{"compound": "Sb-doped 3C-SiC (F-43m, 7.6×10²⁰ cm⁻³, 1.56% of C sites substituted)", "system": "periodically repeated neutral dopants, lattice constants fixed at the undoped r2SCAN values, no SOC", "method": "LAK on r²SCAN geometries", "remark": "not checked against measurements; the valence band edge is ill-defined", "calculated mean energy of the Sb p level in the gap (above the valence band edge) [eV]": 0.14, "calculated bottom of the Sb p level in the gap (above the valence band edge) [eV]": -0.44, "calculated top of the Sb p level in the gap (above the valence band edge) [eV]": 0.37, "filling of the Sb p level in the gap [%]": 100, "share on Sb of the Sb p level in the gap [%]": 27}